First-principles data

## Rb₂PtAuO₄ [Amm2, No. 38]
DFT-HSE06 results
calculated Eg: 1.70 eV

## Ce4US10 [I4/m]
DFT-HSE06 results
calculated Eg: 1.53 eV

## Tl₃DyBi₂Se₆ [C2/m, No. 12]
r2SCAN+rVV10 results
remark: 4f levels left out
calculated Eg: 0.96 eV

## ScGa2Cl5 [C2/c]
r2SCAN+rVV10 results
calculated Eg: 2.57 eV

## K₂BrClF₈ [Immm, No. 71]
DFT-r2SCAN results
calculated Eg: 3.57 eV

## LiEuH3 [Pm-3m]
DFT-HSE06 results
calculated Eg: 0.73 eV

## URu2Al10 [Cmcm]
DFT-r2SCAN results
calculated Eg: 0.00 eV
experiment: band gap = 0 eV (YbFe2Al10 type, a metal, no gap)

## Ba₃Pt₄Sb₄ [Immm, No. 71]
DFT-HSE06 results
calculated Eg: 0.00 eV

## Li₄CoMn₃O₈ [C2/m, No. 12]
r2SCAN+U results
calculated Eg: 0.54 eV

## Ga₂BiP [I4̄2d, No. 122]
GW (G0W0@HSE06) results
calculated Eg: 0.65 eV

## PtP₂S₆ [C2, No. 5]
DFT-HSE06 results
calculated Eg: 1.91 eV

## Nd2CuO4-type La₂PdO₄
DFT-HSE06 results
calculated Eg: 0.57 eV

## Cs₅NiAs₂ [Cmcm, No. 63]
DFT-HSE06 results
calculated Eg: 0.60 eV

## Ca₃LaMn₂Ir₂O₁₂ [P1, No. 1]
DFT-HSE06 results
calculated Eg: 0.11 eV

## SrMg5Sn3 [Cmcm]
DFT-HSE06 results
calculated Eg: 0.00 eV

## CaNb₃O₈ [Cm, No. 8]
DFT-HSE06 results
calculated Eg: 0.60 eV

## CeBr₂Cl [P2₁/m, No. 11]
DFT-HSE06 results
calculated Eg: 4.45 eV

## potassium neodymium tetraphosphate [C2/c, No. 15]
DFT-HSE06 results
remark: 4f levels left out
calculated Eg: 7.43 eV

## Na₃CoMn₃S₈ [R3̄m, No. 166]
DFT-r2SCAN results
calculated Eg: 0.00 eV

## Ra2Cu2CmNbO8 [P4/mmm]
r2SCAN+U results
calculated Eg: 0.36 eV

## Ca₂YSbO₆ [R3̄, No. 148]
DFT-HSE06 results
calculated Eg: 5.80 eV

## K₂CePaSe₄ [P2/m, No. 10]
DFT-HSE06 results
calculated Eg: 0.00 eV

## Co₂(AsO₄)Cl [P2₁/m, No. 11]
DFT-HSE06 results
calculated Eg: 4.48 eV

## CdInCrS₄ [Imma, No. 74]
DFT-HSE06 results
calculated Eg: 2.40 eV

## CaMgCl₄ [P2/m, No. 10]
DFT-HSE06 results
calculated Eg: 6.37 eV

## EuBN₂ [R3̄c, No. 167]
DFT-HSE06 results
calculated Eg: 1.60 eV

## LaY₃As₄ [Cmmm, No. 65]
DFT-HSE06 results
calculated Eg: 0.00 eV

## Cu₃B₇O₁₃I boracite
DFT-HSE06 results
calculated Eg: 2.48 eV

## CsGdS₄ [P4/nbm, No. 125]
DFT-HSE06 results
calculated Eg: 2.07 eV

## NaTlCaF6 [P42nm]
DFT-HSE06 results
calculated Eg: 5.71 eV

## Mn₃OF₈ [P1̄, No. 2]
r2SCAN+U results
calculated Eg: 0.48 eV

## Tl₂CuPaSe₄ [P2/m, No. 10]
r2SCAN+rVV10 results
calculated Eg: 0.16 eV